Simulation summary

| crystal | space group | functional | remark | formation energy from the elements [eV per atom] |
|---|---|---|---|---|
| BaSrLaFeO6 | No. 216 | WC | not the ground state | -2.42 |